scandium monoselenide (P6_3/mmc), neutral Sc vacancy, 32-site supercell
functional: r²SCAN
average outward displacement of the defect's nearest neighbors: -0.015 angstrom
largest host-atom relaxation distance: 0.119 angstrom

Al1 Co2 Ge2 (P-3m1), neutral Co vacancy, 30-site supercell
functional: PBEsol
average outward displacement of the defect's nearest neighbors: -0.015 angstrom
largest host-atom relaxation distance: 0.108 angstrom

Co1 Pt6 Sn1 (P4/mmm), neutral Sn vacancy, 32-site supercell
functional: r²SCAN
average outward displacement of the defect's nearest neighbors: -0.050 angstrom
largest host-atom relaxation distance: 0.092 angstrom

In1 Ni2 Sn1 (Pmm2), neutral Sn-on-In antisite (next to 1 In, 6 Ni and 2 Sn), 24-site supercell
functional: r²SCAN
average outward displacement of the defect's nearest neighbors: -0.006 angstrom
largest host-atom relaxation distance: 0.030 angstrom

cadmium monoxide (Pmmn), neutral O vacancy (site 2 of 2), 24-site supercell
functional: r²SCAN
average outward displacement of the defect's nearest neighbors: -0.173 angstrom
largest host-atom relaxation distance: 0.291 angstrom

Ag1 Co7 Ta4 (R-3m), neutral Ta vacancy (next to 3 Ag, 9 Co and 4 Ta), 36-site supercell
functional: r²SCAN
average outward displacement of the defect's nearest neighbors: -0.012 angstrom
largest host-atom relaxation distance: 0.236 angstrom

Cu4 Si2 Ti3 (P-62m), neutral Ti-on-Cu antisite (12-fold site), 27-site supercell
functional: r²SCAN
average outward displacement of the defect's nearest neighbors: 0.028 angstrom
largest host-atom relaxation distance: 0.138 angstrom

Ti5Ru4Ga (P4/mmm), neutral Ru vacancy (site 1 of 2), 40-atom cell
functional: r²SCAN
average outward displacement of the defect's nearest neighbors: -0.067 angstrom
largest host-atom relaxation distance: 0.070 angstrom

Pd1 Sn1 Ti6 (Pm-3), neutral Sn-on-Ti antisite, 32-site supercell
functional: r²SCAN
average outward displacement of the defect's nearest neighbors: 0.041 angstrom
largest host-atom relaxation distance: 0.186 angstrom

ordered In0.75Al0.25P0.5Sb0.5 (Amm2), neutral P-on-Sb antisite (next to 2 Al and 2 In), 32-site supercell
functional: HSE06
average outward displacement of the defect's nearest neighbors: -0.191 angstrom
largest host-atom relaxation distance: 0.193 angstrom

ordered Ge1.5Si5.5C (P1), neutral Si vacancy (site 6 of 11), 32-site supercell
functional: r²SCAN
average outward displacement of the defect's nearest neighbors: -0.520 angstrom
largest host-atom relaxation distance: 1.807 angstrom

strontium aluminum niobate (I4/m), neutral O vacancy (site 2 of 2), 40-site supercell
functional: PBEsol
average outward displacement of the defect's nearest neighbors: -0.016 angstrom
largest host-atom relaxation distance: 0.102 angstrom

RuCo2Ni (P4/mmm), neutral Co vacancy, 32-atom cell
functional: r²SCAN
average outward displacement of the defect's nearest neighbors: -0.018 angstrom
largest host-atom relaxation distance: 0.079 angstrom

Al4 Rh1 Ru3 (I4/mmm), neutral Rh vacancy, 40-site supercell
functional: r²SCAN
average outward displacement of the defect's nearest neighbors: 0.013 angstrom
largest host-atom relaxation distance: 0.020 angstrom

CaMg14Hf (P-6m2), neutral Mg vacancy (next to 2 Hf and 10 Mg), 32-atom cell
functional: r²SCAN
average outward displacement of the defect's nearest neighbors: -0.033 angstrom
largest host-atom relaxation distance: 0.080 angstrom

Cd3 Hg2 Mg1 Te6 (P3m1), neutral Te vacancy (next to 4 Hg), 36-site supercell
functional: r²SCAN
average outward displacement of the defect's nearest neighbors: -0.107 angstrom
largest host-atom relaxation distance: 2.292 angstrom